Simulation summary

Sr2ScAgF8 [I4/mmm, no. 139]; MS0 (remark: doubtful); mh* (harmonic average over directions): 6.628 m0
lithium metatitanate (Li2TiO3) [Imm2, no. 44]; TM (remark: doubtful); mh* (harmonic average over directions): 1.414 m0
BaSrMgAs2 [Cmc21]; r²SCAN; mh* (harmonic average over directions): 0.493 m0
ScGa2Al2N5 [R3m, no. 160]; r²SCAN; mh* (harmonic average over directions): 0.700 m0
TaIrCoAl [R3m, no. 160]; r²SCAN; mh* (harmonic average over directions): 1.038 m0; largest atomic spin magnetic moment: 1.661 μB
In2PSb [I-42d, no. 122]; r²SCAN; mh* (harmonic average over directions): 0.080 m0; largest normal-mode wavenumber at the simulation cell's Brillouin-zone center: 308.6 cm-1
CaSn2Se3 [P-3m1, no. 164]; GGA-PBEsol (remark: doubtful: the gap is so narrow that the bands may be inverted); mh* (harmonic average over directions): 0.152 m0
AlAsSiS [P3m1]; GAM; mh* (harmonic average over directions): 0.511 m0
YAgSSe [Cmm2, no. 35]; vdW-DF-cx; mh* (harmonic average over directions): 0.543 m0
SrCaO4 [C2]; WC; mh* (harmonic average over directions): 1.525 m0
Po3TeCl4 [Cm, no. 8]; r²SCAN+D3(BJ) (remark: doubtful); mh* (harmonic average over directions): 1.336 m0
In3GaTe2Se2 [Cm, no. 8]; MS0; mh* (harmonic average over directions): 0.253 m0
Cs3AuI2 [I4/mmm, no. 139]; rev-vdW-DF2; mh* (harmonic average over directions): 1.255 m0
Rb2MgZnSTe2 [Cm, no. 8]; TASK; mh* (harmonic average over directions): 0.744 m0
K2CaCdBi2 [P-4m2, no. 115]; r²SCAN (remark: doubtful); mh* (harmonic average over directions): 0.212 m0
Cs3RbCa4As2Sb2 [I4mm, no. 107]; r²SCAN+SOC (remark: doubtful); mh* (harmonic average over directions): 1.471 m0
PtSO4 [I-4]; SCAN (remark: doubtful); mh* (harmonic average over directions): 2.193 m0
K2TeBr4 [I4/mmm, no. 139]; GGA-PBEsol (remark: doubtful); mh* (harmonic average over directions): 3.866 m0
Ca2BiTaO6 [R-3, no. 148]; MS0; mh* (harmonic average over directions): 0.533 m0
NaMgBN2 [I-4m2, no. 119]; r²SCAN; mh* (harmonic average over directions): 1.446 m0
Li9NSe3 [Pm-3m, no. 221]; r²SCAN; mh* (harmonic average over directions): 0.832 m0
HfTiN2O [I4mm, no. 107]; PBEsol+U (remark: doubtful); mh* (harmonic average over directions): 0.553 m0
CaSnTe2 [R-3m]; LDA; mh* (harmonic average over directions): 0.185 m0
TiSn3S4Se4 [P3m1]; r²SCAN+D3(BJ) (remark: doubtful); mh* (harmonic average over directions): 0.534 m0